DFT results

- C8H20I4N2Pb in P2_1/c, no. 14: r²SCAN+rVV10 electrons per atom (filled shells, Pb 6p) 1.5, band centre from the valence band top (filled shells, Pb 6p) -2.96 eV, electrons per atom (filled shells, C 2p) 3.0, band centre from the valence band top (filled shells, C 2p) -5.11 eV, electrons per atom (filled shells, I 5p) 5.5, band centre from the valence band top (filled shells, I 5p) -1.34 eV